Calculated properties

Formula	System	Functional	Remark	Result
clean ruthenium (0001) surface	tetrakis(dimethylamido)hafnium adsorbed on a full inhibitor layer of butylsilane (bound by SiH3(nBu) → SiC4H10* + H2; 6.3 per nm²), supercell area 1.57 nm², p_gas = 10 Pa	transition-state theory on rev-vdW-DF2//r2SCAN+rVV10	not checked against measurements; the reference layer relaxed to a lower form; with estimated vibrations	log₁₀ of the equilibrium fractional surface coverage of the undissociated molecule at 250 °C, reactions excluded -10.5
clean copper (111) surface	tricarbonyl(1,3-cyclohexadiene)ruthenium adsorbed on a full inhibitor layer of pyridine (bound by pyridine → C5H4N* + ½ H2; 4.7 per nm²), less one molecule per cell,, supercell area 1.48 nm², p_gas = 10 Pa	transition-state theory on optB88-vdW//r2SCAN+rVV10	not checked against measurements; with estimated vibrations	log₁₀ of the equilibrium fractional surface coverage of the undissociated molecule at 250 °C, reactions excluded -6.8
bare TiN(100)	ZrCl4 adsorbed on a full inhibitor layer of aniline (bound by aniline → C6H6N* + ½ H2; 4.5 per nm²), less one molecule per cell,, 1.78 nm² cell, gas at 10 Pa	transition-state theory on rev-vdW-DF2//r2SCAN+rVV10	not checked against measurements; its electronic state is in doubt; with estimated vibrations	log₁₀ of the equilibrium fractional surface coverage of the undissociated molecule at 250 °C, reactions excluded -2.8
amorphous SiO2 with 4.1 OH per nm²	MoCl5 adsorbed on a full inhibitor layer of benzoic acid (bound by PhCOOH + OH* → C7H5O2* + H2O; 3.4 per nm²), less one molecule per cell,, 1.45 nm² cell, gas at 10 Pa	transition-state theory on rev-vdW-DF2//r2SCAN+rVV10	not checked against measurements; one patch of a glass that a learned potential made; the slab has a lower form; with estimated vibrations	log₁₀ of the equilibrium fractional surface coverage of the undissociated molecule at 400 °C, reactions excluded -5.8
amorphous Si3N4 film surface with NH2 and NH site densities of 4.3 and 4.3 nm⁻², respectively	MoO2Cl2 adsorbed on a full inhibitor layer of octylphosphonic acid (bound by OctPO3H2 + NH2* → PC8H18O3* + NH3; 4.3 per nm²), less one molecule per cell,, supercell area 1.16 nm², p_gas = 10 Pa	transition-state theory on optB88-vdW//r2SCAN+rVV10	not checked against measurements; one patch of a glass that a learned potential made; the reference layer relaxed to a lower form; the slab has a lower form; with estimated vibrations	log₁₀ of the equilibrium fractional surface coverage of the undissociated molecule at 400 °C, reactions excluded -8.4
a-HfO2 (6.7 OH/nm²)	(cyclopentadienyl)trimethoxohafnium adsorbed on a full inhibitor layer of (dimethylamino)trimethylsilane (bound by SiMe3(NMe2) + H* → SiC3H9* + C2H7N; 2.5 per nm²), less one molecule per cell,, supercell area 1.19 nm², p_gas = 10 Pa	transition-state theory on optB88-vdW//r2SCAN+rVV10	not checked against measurements; one patch of a glass that a learned potential made; with estimated vibrations	log₁₀ of the equilibrium fractional surface coverage of the undissociated molecule at 250 °C, reactions excluded -3.7
bare W(110)	MoO2Br2 adsorbed on a full inhibitor layer of bis(dimethylamino)dimethylsilane (bound by SiMe2(NMe2)2 → SiC4H12N* + C2H6N*; 1.3 per nm²), less one molecule per cell,, 1.48 nm² cell, gas at 10 Pa	transition-state theory on r2SCAN+rVV10	not checked against measurements; with estimated vibrations	log₁₀ of the equilibrium fractional surface coverage of the undissociated molecule at 400 °C, reactions excluded 0.0
bare Co(0001)	MoCl5 adsorbed on a full inhibitor layer of trimethoxy(propyl)silane (bound by Si(nPr)(OMe)3 → SiC6H15O3* + ½ H2; 1.4 per nm²), less one molecule per cell,, 1.47 nm² cell, gas at 10 Pa	transition-state theory on optB88-vdW//r2SCAN+rVV10	not checked against measurements; its electronic state is in doubt; with estimated vibrations	log₁₀ of the equilibrium fractional surface coverage of the undissociated molecule at 400 °C, reactions excluded 0.0
bare c-TaN(100) (distorted)	Mo(C6H6)2 adsorbed, supercell area 1.54 nm², p_gas = 10 Pa	transition-state theory on rev-vdW-DF2//r2SCAN+rVV10	not checked against measurements; a lower, reacted state exists; a structure isn't fully relaxed; its electronic state is in doubt; the ideal slab's distortion is peculiar to this cell	log₁₀ of the equilibrium fractional surface coverage of the undissociated molecule at 250 °C, reactions excluded -4.4
Si(100)-(2×1), with one H on each dimer atom, carrying the product of Mo(C6H6)2 → Mo(C6H6)* + C6H6	H2 adsorbed, 1.18 nm² cell, gas at 10 Pa	transition-state theory on HSE06-D3(BJ)//r2SCAN+rVV10	not checked against measurements; a bond of the adsorbed molecule is much longer than in the gas; the precursor's own reaction is doubtful	log₁₀ of the equilibrium fractional surface coverage of the undissociated molecule at 250 °C, reactions excluded -3.0